Computed values

BaSc$_{3}$Al$_{8}$ (space group P3m1, No. 156); r2SCAN meta-GGA; cell volume per atom 19.8 A^3/atom
Mg$_{4}$AuCu$_{3}$ (space group P4/mmm, No. 123); r2SCAN meta-GGA; cell volume per atom 15.8 A^3/atom
PbCdSe2 (space group Pmc21); r2SCAN meta-GGA; cell volume per atom 33.1 A^3/atom
MgLaZn$_{2}$In (space group I$\bar{4}$m2, No. 119); rSCAN; density of states N(E) averaged over approximately E$_{F}$ ± 0.2 eV 0.519 states/eV per atom